DFT results

Compound & Symmetry & Method & Result \\
\hline
RbPt3 & #59 & DFT (r2SCAN) & 5d-projected local density of states at the Fermi level per eV per platinum atom 0.66 \\
Nb2Cu3Zn & P63/mmc & DFT (r2SCAN) & 4d-projected local density of states at the Fermi level per eV per niobium atom 1.44; 3d-projected local density of states at the Fermi level per eV per copper atom 0.19; 3d-projected local density of states at the Fermi level per eV per zinc atom 0.025 \\
Mg2Ru2As & #127 & DFT (r2SCAN) & 4d-projected local density of states at the Fermi level per eV per ruthenium atom 0.48; 4s-projected local density of states at the Fermi level per eV per arsenic atom 0.002; 4p-projected local density of states at the Fermi level per eV per arsenic atom 0.19 \\
HfIrGa & #189 & DFT (r2SCAN) & 5d-projected local density of states at the Fermi level per eV per hafnium atom 0.29; 5d-projected local density of states at the Fermi level per eV per iridium atom 0.33; 4s-projected local density of states at the Fermi level per eV per gallium atom 0.012; 4p-projected local density of states at the Fermi level per eV per gallium atom 0.22 \\
Ta2NiSe4S2 & #12 & r2SCAN+rVV10 & 3d-projected local density of states at the Fermi level per eV per nickel atom 0.12; 5d-projected local density of states at the Fermi level per eV per tantalum atom 0.41; 4p-projected local density of states at the Fermi level per eV per selenium atom 0.067; 3p-projected local density of states at the Fermi level per eV per sulfur atom 0.045 \\
La3CTe & Pnma & r2SCAN+rVV10 & 5d-projected local density of states at the Fermi level per eV per lanthanum atom 0.44; 4f-projected local density of states at the Fermi level per eV per lanthanum atom 0.062; 2p-projected local density of states at the Fermi level per eV per carbon atom 0.16; 5s-projected local density of states at the Fermi level per eV per tellurium atom 0.009; 5p-projected local density of states at the Fermi level per eV per tellurium atom 0.036 \\
Sc3CrC4 & #71 & DFT (r2SCAN) & 3d-projected local density of states at the Fermi level per eV per scandium atom 0.074; 3d-projected local density of states at the Fermi level per eV per chromium atom 0.10; 2p-projected local density of states at the Fermi level per eV per carbon atom 0.057 \\
La4ZnSn3 & Pmm2 & DFT (r2SCAN) & 5d-projected local density of states at the Fermi level per eV per lanthanum atom 0.77; 4f-projected local density of states at the Fermi level per eV per lanthanum atom 0.056; 3d-projected local density of states at the Fermi level per eV per zinc atom 0.007; 5s-projected local density of states at the Fermi level per eV per tin atom 0.009; 5p-projected local density of states at the Fermi level per eV per tin atom 0.20 \\